Computed values

low-density a-InGaZnO4 model with ρ = 5.24 g·cm⁻³, Zn atom (neighbours O at 1.85, 1.85 and 2.06 Å; nearest metal Zn at 3.15 Å; 3.97 Å from the defect) at interstitial H (charge +1; as a hydroxyl; nearest metals Zn at 2.7 Å, Zn at 2.7 Å, Zn at 2.7 Å, Zn at 3.5 Å and In at 3.8 Å); HSE06 ΔSCF on r2SCAN geometries (remark: not checked against measurements; a learned potential made the glass; without the cell's charged background, about 0.2 eV higher per unit of positive charge); zinc 2p core-level binding energy minus its mean value in the film without defects: 0.40 eV
amorphous HfO2 with 6.7 OH/nm², reaction C6H11* + H2 → C6H12 + H* at a full inhibitor layer of 3-hexyne (bound by hexyne + H* → C6H11*; 2.5 per nm²), slab cell with a surface area of 1.19 nm²; r2SCAN+rVV10 (remark: this method missed its lab check on layers' densities and losses; one patch of a glass that a learned potential made); ΔE_rxn (separated reactants → separated products): -0.26 eV